DFT results

compound, symmetry, case, theory, remark, result, measured
trigonal InGa₂As₂Bi, "P3m1, #156", -, PET-OMAD-S (machine-learned potential), without LO-TO splitting, highest-frequency Γ mode without LO–TO splitting 241 cm^-1, -
cubic TaV₃C₄, "Pm3̄m, #221", -, DFT-r2SCAN, -, bulk modulus B 320 GPa, -
rhombohedral MgSi₂, "R3̄m, #166", uniaxial strain ∥ [0001]: +1.6%, DFT-PBEsol, -, a 3.708 angstrom; lattice constant c 14.50 angstrom; ρ_calc 2.323 g/cm3; average nearest-neighbor distance 2.537 angstrom; shortest Si–neighbor distance in the first coordination shell 2.372 angstrom; longest Si bond length in the first coordination shell 2.372 angstrom, -
rhombohedral ordered KCl₀.₆Br₀.₄, "R3̄m, #166", sheared by +1.2% between the [0001] and [112̄0] axes, WC, -, calculated bandgap energy 4.74 eV, -
triclinic As₂S₃, "P1̄, #2", uniaxial strain ∥ [100]: -0.75%, PBE+D3(BJ), -, electron band mass 0.60 m_0, -
NbSe2, -, "sheet, +1.5% uniaxial strain in its plane, at right angles to a shortest lattice vector, other dimensions held", GFN1-xTB (tight binding), -, lowest Γ-point phonon frequency excluding acoustic modes (imaginary reported as negative) 108.8 cm^-1, -
6H-ZnS, "P6₃mc, #186", -, PET-OMat-S (machine-learned potential), -, "single-crystal elastic constant C44 30.45 GPa; Poisson's ratio from the Hill-averaged bulk and shear moduli 0.289; polycrystalline P-wave velocity 5.391 km s⁻¹; speed of sound (shear waves, polycrystal) 2.935 km s⁻¹; elastic Debye temperature θD 357.9 K", "ZnS (phase not stated): Poisson's ratio 0.29 (FLIR grade), Debye temperature 315 K (calorimetric, limit T to 0 K); ZnS (sphalerite, F-43m): transverse speed of sound 2.56 km/s (mean value for mineral); ZnS (β, F-43m): longitudinal speed of sound 5.51 km/s"
hcp Cu, -, at a pressure of 6 GPa, GFN1-xTB (tight binding), without LO-TO splitting, highest-frequency Γ mode without LO–TO splitting 182 cm^-1, -
Ti3InN4, Pm-3m, -, GFN1-xTB (tight binding), -, lowest Γ-point phonon frequency excluding acoustic modes (imaginary reported as negative) 63.63 cm^-1, -
elpasolite K₂LiScF₆, "Fm3̄m, #225", at a pressure of 6 GPa, DFT-PBE, -, bulk modulus B 73 GPa, -
orthorhombic MnFePd₃Ni₃, "Amm2, #38", -, DFT-PBE, -, longest Mn bond length in the first coordination shell 2.714 angstrom, -
tetragonal TiNbN₂, "P4/mmm, #123", -, DFT-PBEsol, -, "near-Fermi-level density of states (DOS, window half-width ≈ 0.2 eV) 0.464 states/eV per atom", -